α-quartz GeO2 (P3121), germanium–oxygen divacancy, charge +1, spin 1/2, about C1 symmetry, nucleus: Ge with 4 O at 1.70 to 1.92 Å, part of the defect, 4.25 Å from the atom with the most spin by r²SCAN on HSE06 geometries (remark: the isotropic part lacks core polarization) → isotropic ⁷³Ge hyperfine constant 0.04 MHz, ⁷³Ge dipolar hyperfine constant T (A∥ = a_iso + 2T) -0.03 MHz
diamond-cubic Ge (Fd-3m), In on Ge's site next to S on Ge's site, at the measured lattice, charge 0, spin 1/2, about C3v symmetry, nucleus: Ge with 3 Ge at 2.45 Å and 1 S at 2.47 Å, with the most spin, mean of 3 alike by DD-PBE0 on HSE06 geometries (remark: the cell is far too small for this state; sensitive to the k-mesh; the isotropic part lacks core polarization) → isotropic ⁷³Ge hyperfine constant -44.9 MHz, ⁷³Ge dipolar hyperfine constant T (A∥ = a_iso + 2T) -4.56 MHz
zinc-blende SiGe (F-43m), Fe on Si's site, an ordered alloy, charge 0, spin 2, about C3v symmetry, nucleus: Ge with 4 Si at 2.39 to 2.40 Å, 6.06 Å from the atom with the most spin, mean of 6 alike by PBEsol on HSE06 geometries (remark: not a gapped ground state in this method; the isotropic part lacks core polarization) → isotropic ⁷³Ge hyperfine constant -1.54 MHz, ⁷³Ge dipolar hyperfine constant T (A∥ = a_iso + 2T) -0.30 MHz
beta-Si3N4, complex formed by a substitutional C impurity at the Si site and a substitutional Ge impurity at the Si site, charge +1, spin 1/2, about C1 symmetry, nucleus: Ge with 4 N at 1.80 to 1.90 Å, part of the defect, 3.34 Å from the atom with the most spin by r²SCAN on HSE06 geometries (remark: the isotropic part lacks core polarization) → isotropic ⁷³Ge hyperfine constant 1.79 MHz, ⁷³Ge dipolar hyperfine constant T (A∥ = a_iso + 2T) -0.11 MHz
2H-AlN, complex formed by a substitutional Ge impurity at the Al site and a native N interstitial, charge +1, spin 1/2, about Cs symmetry, nucleus: Ge with 4 N at 1.83 to 1.86 Å, part of the defect, 1.83 Å from the atom with the most spin by r²SCAN on HSE06 geometries (remark: the isotropic part lacks core polarization) → isotropic ⁷³Ge hyperfine constant 13.5 MHz, ⁷³Ge dipolar hyperfine constant T (A∥ = a_iso + 2T) 0.55 MHz
alpha-quartz SiO2, complex formed by a substitutional Ge impurity at the Si site and a substitutional Mg impurity at the Si site, charge -1, spin 1/2, about C1 symmetry, nucleus: Ge with 4 O at 1.73 to 1.74 Å, part of the defect, 1.74 Å from the atom with the most spin by HSE06 (remark: HSE06, which gave the structure, may spread the hole too far; the isotropic part lacks core polarization) → isotropic ⁷³Ge hyperfine constant 17.1 MHz, ⁷³Ge dipolar hyperfine constant T (A∥ = a_iso + 2T) -0.34 MHz
4H-SiC (P63mc), Be on Si's site next to Ge on Si's site, 4H polytype, charge -1, spin 1/2, on the hexagonal site of Si and the hexagonal site of Si, about C1 symmetry, nucleus: Ge with 4 C at 1.94 to 1.98 Å, part of the defect, 4.84 Å from the atom with the most spin by DD-PBE0 on HSE06 geometries (remark: the isotropic part lacks core polarization) → isotropic ⁷³Ge hyperfine constant 2.56 MHz, ⁷³Ge dipolar hyperfine constant T (A∥ = a_iso + 2T) -1.54 MHz
alpha-Al2O3, complex formed by a substitutional Ge impurity at the Al site and a substitutional Zr impurity at the Al site, charge -1, spin 1/2, about C3 symmetry, nucleus: Ge with 3 O at 2.00 to 2.01 Å, part of the defect and with the most spin by r²SCAN on HSE06 geometries (remark: the isotropic part lacks core polarization) → isotropic ⁷³Ge hyperfine constant -197 MHz, ⁷³Ge dipolar hyperfine constant T (A∥ = a_iso + 2T) -27.2 MHz
C (Fd-3m), complex formed by Ge at a substitutional site and N at a substitutional site, charge 0, spin 1/2, about Cs symmetry, nucleus: Ge with 1 N at 1.73 Å and 3 C at 1.77 to 1.79 Å, part of the defect, 2.69 Å from the atom with the most spin by DD-PBE0 on HSE06 geometries (remark: the isotropic part lacks core polarization) → isotropic ⁷³Ge hyperfine constant 0.86 MHz, ⁷³Ge dipolar hyperfine constant T (A∥ = a_iso + 2T) 0.23 MHz